Computed values

Compound; Space group; System; lab value; Theory; Remark; Result
TiTa2NbAl12; Pmmm, No. 47; -; -; rSCAN; -; density of states N(E) averaged over approximately E_F ± 0.4 eV 0.228 states/eV per atom
PtCu2O4; I41/a; -; -; PBEsol; -; density of states N(E) averaged over approximately E_F ± 0.4 eV 0.557 states/eV per atom
MgHf2Ti; Pmm2; -; -; PBEsol; -; density of states N(E) averaged over approximately E_F ± 0.4 eV 1.155 states/eV per atom
Zr2TiSnTe8; P2/m, No. 10; uniaxial strain ∥ [100]: +2%; -; PBE+D3(BJ); -; "density of states N(E) averaged over approximately E_F ± 0.4 eV 0.428 states/eV per atom; strain energy 1.093 meV per atom; uniaxial stress σ (positive in tension) 0.818 GPa"
WRe2SnTe8; Pm, No. 6; at 8 GPa; -; r2SCAN; -; density of states N(E) averaged over approximately E_F ± 0.4 eV 0.483 states/eV per atom
Fe3O4; Fd-3m, No. 227; -0.8% isotropic strain within the (110) plane; unstrained Fe3O4 (Fd-3m): ordered moment 3.6 μB (single crystal, for Fe, 298 K, B (octahedral) site, possibly 1.2% Ti, room temperature uncertain); PBEsol; not the ground state; "density of states N(E) averaged over approximately E_F ± 0.4 eV 0.867 states/eV per atom; near-E_F spin polarization -92.11 %; maximum atom-resolved spin moment 3.355 μ_B; strain energy 0.575 meV per atom; mean in-plane stress (negative in compression) -1.268 GPa"
δ3-MoN; -; +2% isotropic strain within the (0001) plane; -; PBE; -; density of states N(E) averaged over approximately E_F ± 0.4 eV 0.384 states/eV per atom
Ba2AuScCl8; P4mm, No. 99; -; -; PBE; doubtful; density of states N(E) averaged over approximately E_F ± 0.4 eV 0.192 states/eV per atom
TaRuS4; P21/c; at 15 GPa; -; PBE; -; density of states N(E) averaged over approximately E_F ± 0.4 eV 0.441 states/eV per atom
Janus PtSSe; P3m1; P3m1 order with 100% unlike pairs; -; rev-vdW-DF2; -; "density of states N(E) averaged over approximately E_F ± 0.4 eV 0.161 states/eV per atom; E − E(P3m1 order, 60% unlike pairs) -3.005 meV per atom"
FeNi2O4; Fd-3m, No. 227; -0.75% isotropic strain within the (001) plane; -; PBEsol; doubtful; "density of states N(E) averaged over approximately E_F ± 0.4 eV 0.752 states/eV per atom; strain energy 0.427 meV per atom; mean in-plane stress (negative in compression) -0.950 GPa"
IrNi3Si8; R-3m, No. 166; -; -; rev-vdW-DF2; -; density of states N(E) averaged over approximately E_F ± 0.4 eV 0.265 states/eV per atom
ordered Ta0.5Nb0.5N; P3m1, No. 156; uniaxial strain ∥ [11-20]: -1%; -; PBEsol; -; "density of states N(E) averaged over approximately E_F ± 0.4 eV 0.187 states/eV per atom; strain energy 1.903 meV per atom; uniaxial stress σ (positive in tension) -5.564 GPa"
TaNb6N7; R-3, No. 148; at 6 GPa; -; r2SCAN; -; density of states N(E) averaged over approximately E_F ± 0.4 eV 0.392 states/eV per atom
La4BiSb; Cmcm; -; -; r2SCAN+SOC; -; density of states N(E) averaged over approximately E_F ± 0.4 eV 1.081 states/eV per atom
TaVS5; Cmcm; at 6 GPa; -; PBEsol; -; density of states N(E) averaged over approximately E_F ± 0.4 eV 0.509 states/eV per atom